Simulation summary

formula, functional, O adsorption energy at 1/4 ML [eV], change in work function at 1/4 ML [eV], upright O vibration at 1/4 ML [cm⁻¹]
oxygen on Au(111), r²SCAN (VASP), -0.0694, 0.46, 362